Computed values

β-carborundum, Ta at the C position by r2SCAN with HSE06 band edges (remark: a charge may not be stable) -> ZPL position for electron capture by a center of charge +2 1.31 eV, relaxation energy E_rel (electron capture, initial charge +2) 0.45 eV, mean phonon energy ħω for electron capture at q = +2 52 meV, lower bound to the Huang-Rhys S factor for electron capture at a centre in charge state +2 8.6, classical activation energy for non-radiative electron capture by a centre of charge +2 0.42 eV, full width at half maximum of the emission band at 300 K for electron capture at charge +2 0.41 eV
ZrO2 (space group P42/nmc), Mo on Zr's site by r2SCAN with HSE06 band edges -> zero-phonon line for hole capture in charge state +1 2.89 eV, lattice relaxation energy for hole capture by the +1 charge state 0.94 eV, average phonon energy ⟨ħω⟩ for hole trapping at a defect of charge +1 75 meV, lower bound on the Huang–Rhys factor S for hole capture in charge state +1 12.6, classical barrier ΔE_b for non-radiative hole capture in the +1 charge state 1.01 eV, full width at half maximum of the emission band at 300 K for hole capture at charge +1 0.66 eV